According to RPBE on r2SCAN geometries, the recoil ejection of N from the surface of clean Cu(110) + 16.7 N/nm² (outward normal impulse on the nitrogen atom, bound to the surface via 4 copper neighbors and recessed 0.05 Å from the highest atom, 0.72 nm² simulation cell at 0 K) (remark: the same calculation in r2SCAN missed its lab check on differences between elements' cohesive energies) has an E_removal (neutral N to infinite separation, unrelaxed) of 5.09 eV.

According to r2SCAN meta-GGA, the recoil ejection of Si from the surface of F-Si(111) with one Si-F bond on each topmost Si atom (Si pushed directly away from the surface along its normal, 4 Si-Si bonds holding it, 2.36 Å beneath the uppermost atom, 1.15 nm² cell at 0 K) (remark: this method missed its lab check on differences between elements' cohesive energies) has an E_removal (neutral Si to infinite separation, unrelaxed) of 9.08 eV.

According to RPBE on r2SCAN geometries, the recoil ejection of H from the surface of α-cristobalite SiO₂(101) with 4.9 ≡Si–OH per nm² and 3.7 added HCl per nm² (kick along the outward normal to the H atom and not to its ligands, which has 1 H-Cl bond to the surface or its ligands and lies 0.40 Å below the highest atom, 1.63 nm² cell at 0 K) (remark: not checked against measurements) has an E_removal (neutral H to infinite separation, unrelaxed) of 4.14 eV.

At the RPBE on r2SCAN geometries level, the recoil ejection of Cl from the surface of chlorinated monoclinic HfO₂(-111) with 2.3 terminal and 6.9 bridging Cl per nm² (kick 50° from the outward normal at a random open azimuth to the outermost Cl, which has 1 Cl-Hf bond to the surface, 1.31 nm² cell at 0 K) (remark: not checked against measurements) shows an E_removal (neutral Cl to infinite separation, unrelaxed) of 4.73 eV.

At the r2SCAN+rVV10 on r2SCAN geometries level, the recoil ejection of Si(NH3) from the surface of beta-Si₃N₄(0001) covered with 6.0 NH₂ and 6.0 NH per square nanometre, then with 0.7 HCl per square nanometre added (T = 0 K, supercell area 1.50 nm², outward normal recoil of the whole Si(NH₃) species, with its Si atom 2.70 Å deeper than the topmost atom and 3 Si–N bonds to the surface) (remark: not checked against measurements) shows a rigid separation energy of neutral Si(NH₃) from the surface (no atoms relaxed) of 16.14 eV.

At the RPBE on r2SCAN geometries level, the recoil ejection of AlF from the surface of initially bare Al(111), then modified (added F: 1.2 per nm²) (kick along the outward normal to the group AlF as a whole, which has 6 Al-Al bonds to the surface and whose Al lies 1.69 Å below the highest atom, 0.83 nm² cell at 0 K) (remark: the same calculation in r2SCAN missed its lab check on differences between elements' cohesive energies) shows a rigid separation energy of neutral AlF from the surface (no atoms relaxed) of 1.75 eV.

At the r2SCAN+rVV10 on r2SCAN geometries level, the recoil ejection of Mo from the surface of single-layer MoS₂ in which S has been replaced by F at a density of 1.4 per square nanometre (out-of-plane outward kick to Mo, surface bonds 5 Mo-S and 1 Mo-F, 1.58 Å below the highest atom, 1.40 nm² cell, T 0 K) (remark: not checked against measurements) shows an E_removal (neutral Mo to infinite separation, unrelaxed) of 12.03 eV.

At the RPBE on r2SCAN geometries level, the recoil ejection of H from the surface of (2×1)-reconstructed Si₀.₅Ge₀.₅(100) surface with every dimer atom capped by a single H (kick 50° from the outward normal at a random open azimuth to the outermost H, which has 1 H-Ge bond to the surface, 1.22 nm² cell at 0 K) (remark: not checked against measurements) shows an E_removal (neutral H to infinite separation, unrelaxed) of 2.96 eV.

According to RPBE on r2SCAN geometries, the recoil ejection of AlF2 from the surface of rearranged form of amorphous Al2O3 with OH, then modified (added HF: 1.8 per nm²) (kick along the outward normal to the group AlF2 as a whole, which has 2 Al-O bonds to the surface and whose Al lies 1.68 Å below the highest atom, 1.11 nm² cell at 0 K) (remark: not checked against measurements; a learned potential made the glass) has a rigid separation energy of neutral AlF₂ from the surface (no atoms relaxed) of 6.97 eV.

According to PBEsol on r2SCAN geometries, the recoil ejection of WCl from the surface of clean W(110) + 1.2 Cl/nm² (kick along the outward normal to the group WCl as a whole with ligands that it shared with its neighbours, which has 10 W-W and 2 Cl-W bonds to the surface and whose W lies 1.91 Å below the highest atom, 0.85 nm² cell at 0 K) (remark: the same calculation in r2SCAN missed its lab check on differences between elements' cohesive energies) has a rigid separation energy of neutral WCl from the surface (no atoms relaxed) of 12.08 eV.

According to r2SCAN meta-GGA, the recoil ejection of F from the surface of initially bare Ge(100), with buckled dimers (p(2×2)), then modified (added HF: 0.8 per nm²) (kick along the outward normal to the F atom, which has 1 F-Ge bond to the surface and is outermost, 1.28 nm² cell at 0 K) (remark: this method missed its lab check on differences between elements' cohesive energies) has an E_removal (neutral F to infinite separation, unrelaxed) of 4.87 eV.

According to RPBE on r2SCAN geometries, the recoil ejection of TiF from the surface of initially clean TiN(100) with 22.4 F atoms added per nm² (T = 0 K, supercell area 0.71 nm², outward normal recoil of the whole TiF species, with its Ti atom 1.77 Å deeper than the topmost atom and 5 Ti–N bonds to the surface) (remark: not checked against measurements) has a rigid separation energy of neutral TiF from the surface (no atoms relaxed) of 8.76 eV.